r²SCAN+rVV10 gives Cr2SiO8 (P-3) a net magnetic moment of 0.00 μB per atom.

r2SCAN gives Ba16Al31SbO64 (P1) a net magnetic moment of 0.00 μB per atom.

r²SCAN+U gives Ca3V5O12 (R-3c) a net magnetic moment of 0.35 μB per atom.

optB86b-vdW gives TiTe3 (titanium tritelluride) (P2_1/m) a net magnetic moment of 0.00 μB per atom.

r2SCAN gives Ba3CuGa2 (C2/c) a net magnetic moment of 0.00 μB per atom.

r2SCAN gives AuBe8Sn3Si4As16 (I-4) a net magnetic moment of 0.00 μB per atom.

r²SCAN+rVV10 gives Li2CaTiO4 (I-42m) a net magnetic moment of 0.00 μB per atom.

r2SCAN gives Sr2Pd3As3 (Immm) a net magnetic moment of 0.00 μB per atom.

r2SCAN predicts that La2NiIr (Amm2) has a net magnetic moment of 0.00 μB per atom.

r2SCAN gives Cu2BeGeTe4 (I-42m) a net magnetic moment of 0.00 μB per atom.

r2SCAN predicts that V6AlSn (Pm-3) has a net magnetic moment of 0.00 μB per atom.

r2SCAN gives Hf4CuN2 (Cmcm) a net magnetic moment of 0.00 μB per atom.

r2SCAN gives AuAl7W12O48 (P1) (remark: the magnetic order is undecided) a net magnetic moment of 0.03 μB per atom.

HSE06 predicts that Ca3Al2O6 (C3A) (R-3m) has a net magnetic moment of 0.00 μB per atom.

PBE0 predicts that BaCa7Mg4O12 (P3m1) has a net magnetic moment of 0.00 μB per atom.

r2SCAN gives HfIr2 (I4_1/amd) a net magnetic moment of 0.00 μB per atom.

HSE06 predicts that AgZn2BO4 (I-42m) has a net magnetic moment of 0.00 μB per atom.

r²SCAN+rVV10 gives CdAlAsTe (R3m) a net magnetic moment of 0.00 μB per atom.

HSEsol gives Pb7BeSn24Te32 (R3m) a net magnetic moment of 0.00 μB per atom.

r2SCAN predicts that CaIr2GaGe (P4/nmm) has a net magnetic moment of 0.00 μB per atom.

r2SCAN gives Sr3Cu2O5 (Immm) a net magnetic moment of 0.00 μB per atom.

HSE06 predicts that NaLa(SO4)2 (P-1) has a net magnetic moment of 0.00 μB per atom.

r²SCAN+rVV10 predicts that YSc2Sb (Cmcm) has a net magnetic moment of 0.00 μB per atom.

r²SCAN+U gives CaScTi(PO4)3 (R3c) a net magnetic moment of 0.00 μB per atom.